First-principles data

## non-crystalline In–Ga–Zn oxide with [In]:[Ga]:[Zn] = 1:2:1, O atom (bonded to 3 Ga; 2.72 Å from the defect) at interstitial H (charge -1; as H on metal; nearest metals Ga at 1.6 Å, Ga at 2.4 Å, Ga at 2.7 Å, Ga at 2.8 Å and Zn at 3.4 Å)
HSE06 on r²SCAN geometries results
remark: such values missed their lab check; a learned potential made the glass; usually not the lowest form at this charge
C_Q(¹⁷O): 5.52 MHz

## amorphous In-Zn oxide (In:Zn = 1:5), O atom (bonded to 1 In and 3 Zn at 1.99 to 2.08 Å), defect-free, quenched sample 1
HSE06 on r²SCAN geometries results
remark: such values missed their lab check; a learned potential made the glass
C_Q(¹⁷O): -2.91 MHz

## amorphous InGaZnO4 of low density (4.75 g/cm³), O atom (bonded to 2 In and 1 Ga; 3.18 Å from the defect) at interstitial H (charge +1; as a hydroxyl; nearest metals In at 2.6 Å, In at 2.6 Å, In at 3.0 Å, Ga at 3.0 Å and Zn at 3.3 Å)
HSE06 on r²SCAN geometries results
remark: such values missed their lab check; a learned potential made the glass; the sign means little, as η is near 1
C_Q(¹⁷O): -5.74 MHz

## amorphous ternary oxide containing gallium and zinc in a mole ratio of 5 to 1, O atom (bonded to 3 Ga; 3.75 Å from the defect) at interstitial H (charge +1; as a hydroxyl; nearest metals Ga at 2.3 Å, Ga at 2.4 Å, Zn at 2.4 Å, Ga at 2.7 Å and Ga at 2.8 Å)
HSE06 on r²SCAN geometries results
remark: such values missed their lab check; a learned potential made the glass
C_Q(¹⁷O): 5.89 MHz

## non-crystalline In–Ga–Zn oxide with [In]:[Ga]:[Zn] = 3:1:1, O atom (bonded to 2 In and 1 Ga at 1.90 to 2.15 Å), quenched sample no. 2, free of defects
HSE06 on r²SCAN geometries results
remark: such values missed their lab check; a learned potential made the glass
C_Q(¹⁷O): 5.88 MHz

## amorphous ternary oxide containing indium and zinc in a mole ratio of 1 to 3, O atom (bonded to 4 Zn; 2.91 Å from the defect) at interstitial H (charge -1; as a hydroxyl; nearest metals Zn at 2.2 Å, Zn at 2.3 Å, Zn at 2.4 Å, Zn at 2.6 Å and In at 2.8 Å)
DFT-r2SCAN results
remark: such values missed their lab check; a learned potential made the glass; it may ionize in a larger cell; metals trap two of the electrons, and in HSE06 such forms are almost never as stable as charge +1
C_Q(¹⁷O): -2.54 MHz
quadrupolar asymmetry parameter η$_Q$: 0.61

## non-crystalline In–Ga–Zn oxide with [In]:[Ga]:[Zn] = 3:1:2, O atom (bonded to 3 In and 1 Zn; 2.95 Å from the defect) at an O vacancy (charge +2; the missing O was bonded to 2 In and 2 Zn; nearest metals Zn at 1.9 Å, In at 2.2 Å, In at 2.3 Å, Zn at 2.5 Å and In at 3.6 Å)
LAK on r²SCAN geometries results
remark: such values missed their lab check; a learned potential made the glass
C_Q(¹⁷O): 3.00 MHz

## amorphous In-Ga-Zn oxide (In:Ga:Zn = 1:1:4), O atom (bonded to 1 In, 1 Ga and 2 Zn; 3.66 Å from the defect) at interstitial H (charge -1; as a hydroxyl; nearest metals Zn at 2.4 Å, Zn at 2.5 Å, Ga at 2.5 Å, Ga at 2.8 Å and In at 3.2 Å)
LAK on r²SCAN geometries results
remark: such values missed their lab check; a learned potential made the glass; it may ionize in a larger cell; metals trap two of the electrons, and in HSE06 such forms are almost never as stable as charge +1; includes a lasting rearrangement of the glass; the sign means little, as η is near 1
C_Q(¹⁷O): -2.42 MHz

## amorphous ternary oxide containing indium and gallium in a mole ratio of 3 to 1, O atom (bonded to 3 In and 1 Ga; 3.43 Å from the defect) at interstitial H (charge -1; as H on metal; nearest metals Ga at 1.7 Å, In at 1.7 Å, Ga at 2.6 Å, In at 2.9 Å and In at 3.4 Å)
HSE06 on r²SCAN geometries results
remark: such values missed their lab check; a learned potential made the glass; usually not the lowest form at this charge; includes a lasting rearrangement of the glass
C_Q(¹⁷O): 2.44 MHz

## amorphous In-Ga-Zn oxide (In:Ga:Zn = 2:3:1), O atom (bonded to 1 In and 2 Ga; 3.20 Å from the defect) at an O vacancy holding one H (charge +1; as H on metal; the missing O was bonded to 2 In and 1 Ga; nearest metals Ga at 1.7 Å, In at 2.1 Å, In at 3.3 Å, In at 3.5 Å and Ga at 3.6 Å)
DFT-r2SCAN results
remark: such values missed their lab check; a learned potential made the glass
C_Q(¹⁷O): 6.34 MHz
quadrupolar asymmetry parameter η$_Q$: 0.46

## non-crystalline In–Ga–Zn oxide with [In]:[Ga]:[Zn] = 5:1:3, O atom (bonded to 4 In; to 3 In without the defect; 3.93 Å from the defect) at an O vacancy holding one H (charge +1; as H on metal; the missing O was bonded to 3 In and 1 Zn; nearest metals In at 2.0 Å, In at 2.2 Å, Zn at 2.2 Å, In at 2.7 Å and In at 3.5 Å)
LAK on r²SCAN geometries results
remark: such values missed their lab check; a learned potential made the glass
C_Q(¹⁷O): 3.28 MHz

## am-Ga$_2$O$_3$, O atom (bonded to 3 Ga; 3.02 Å from the defect) at interstitial H (charge +1; as a hydroxyl; nearest metals Ga at 2.5 Å, Ga at 2.7 Å, Ga at 2.8 Å, Ga at 2.8 Å and Ga at 2.8 Å)
DFT-r2SCAN results
remark: such values missed their lab check; a learned potential made the glass
C_Q(¹⁷O): 5.68 MHz
quadrupolar asymmetry parameter η$_Q$: 0.43